First-principles data

r2SCAN+rVV10 predicts that SiH2Cl2 adsorbed on bare GaSb(110) (coverage 0.63 per nm², intact) (remark: at best metastable, as a reacted form is lower in r2SCAN+rVV10) has a closest bonding distance of adsorbate Cl to surface Ga of 2.94 angstrom, a largest Δr(Si–Cl) upon adsorption of 0.032 angstrom and a largest Δr(Si–H) upon adsorption of -0.004 angstrom.